| Crystal | Symmetry | System | Method | Remark | Interaction energy of the pair (negative for attraction) [eV] |
|---|---|---|---|---|---|
| Sr9Al8SnSi18 | No. 12 | widely separated impurity pair | MACE-MPA-0 (machine-learned potential) | - | 0.052 |
| Hg2B23P10As10Sb5 | No. 1 | middle pair | r²SCAN+D3(BJ) | doubtful: the cell isn't fully relaxed | -0.796 |
| Ta7Nb7V7C12P2 | No. 1 | close dopant pair | SG4 | doubtful: it includes the strain energy of another functional's geometry | -1.153 |
| AlZn5SeTe5 | Aem2 | middle pair | HSE06 | doubtful: it includes the strain energy of another functional's geometry | 0.074 |
| Na4Ca2Ge2ICl11 | No. 1 | close dopant pair | r²SCAN+rVV10 | - | 0.009 |
| Au6Ag15Zn10Ni2 | C2/m | middle pair | r2SCAN | doubtful | 0.049 |
| V8CdIr7 | No. 69 | close dopant pair | SevenNet-0 (machine-learned potential) | - | -0.292 |
| Mn8Al7As | No. 227 | widely separated impurity pair | PBEsol | doubtful | 0.047 |
| Ca4Ta4SO13 | Pmma | far pair | r²SCAN+rVV10 | doubtful: it includes the strain energy of another functional's geometry | 0.416 |
| Mg8PSe7 | Cm | far pair | r²SCAN+D3(BJ) | doubtful: it includes the strain energy of another functional's geometry | -0.035 |
| In2AlGa5As6Sb2 | No. 6 | close dopant pair | r2SCAN | - | -0.006 |
| Sc9SbGe6 | No. 162 | widely separated impurity pair | HSE06 | doubtful: it includes the strain energy of another functional's geometry | 0.405 |
| Ti8Al7Ge | Imma | far pair | HSE06 | doubtful: it includes the strain energy of another functional's geometry | 0.035 |
| K4Y2Sb2Se7I | No. 1 | middle pair | r²SCAN+D3(BJ)+SOC | doubtful: it includes the strain energy of another functional's geometry | -0.574 |
| Sc7TaAg4Zn4 | No. 139 | middle pair | PET-OMAD-S (machine-learned potential) | - | -0.054 |
| Sc13Cu11B2O26 | P1 | far pair | r2SCAN | doubtful: the cells may differ in a second way, such as a distortion that only some of them made, so their differences needn't come from the stated change | -3.748 |